Calculated properties

At the PBE level, Ba₂SrTi₃O₉ [Pmm2] shows a lattice constant a of 3.964 Å, a lattice constant b of 11.89 Å and a lattice constant c of 4.135 Å.

According to PBE, Mg₂HgZn₂Te₅ [R3m] has an electron effective mass of 0.07 m_e.

According to SevenNet-l3i5 (machine-learned potential), the (001) facet of gamma-stannous fluoride (film thickness 6.1 Å) has a surface energy of 0.32 J/m2.

According to LDA, a sheet of Bi2Sb2SeTe5 [Pm] (1 layer) (remark: doubtful) has an ionization potential of 5.27 eV.

According to MACE-MPA-0 (machine-learned potential), ThAl₂Pt [Cmcm] has a formation energy of -0.83 eV/atom.

At the PET-OMat-S+D3(BJ) (machine-learned potential) level, W3MoSe6Te2 [Pm] shows a volume of 21.2 Å³/atom.

At the MS2 level, Co at the Li position in inverse perovskite lithium barium fluoride (1 out of 8) shows a net spin moment of the cell of 2 μB and a largest spin moment on one atom of 1.913 μB.

At the PET-OMat-S (machine-learned potential) level, a neutral Mo vacancy in MoSi₄C₅ [P3m1] (40-atom cell, chemical potentials of the pure elements) shows a formation energy of 2.65 eV.